CsKLi2Te2 [P-3m1] by PBEsol => bulk modulus 19 GPa
HfZr2Ru3Fe3Si3 [Imm2] by HISS => longitudinal speed of sound in a polycrystal 6.829 km/s, transverse speed of sound in a polycrystal 3.953 km/s, elastic Debye temperature 547.1 K